Simulation summary

Mg/Rh(110) (single adatom) by PBEsol (remark: the same calculation in r2SCAN+rVV10 missed its lab check on barriers) → surface migration energy by the hopping mechanism, easiest direction 0.248 eV, hopping diffusion barrier along the second easiest direction 1.179 eV, exchange diffusion barrier with a surface atom 0.930 eV
a single O adatom on Cu(110) by PBEsol (remark: the same calculation in r2SCAN+rVV10 missed its lab check on barriers) → surface migration energy by the hopping mechanism, easiest direction 0.151 eV, hopping diffusion barrier along the second easiest direction 0.373 eV
single Pt adatom on Pt(111) with 1/4 ML of adsorbed N by PBEsol (remark: not checked against measurements; the added element's arrangement is assumed) → surface migration energy by the hopping mechanism, easiest direction 0.475 eV
Si/Au(100) (single adatom) by RPBE (remark: the same calculation in r2SCAN+rVV10 missed its lab check on barriers) → surface migration energy by the hopping mechanism, easiest direction 0.975 eV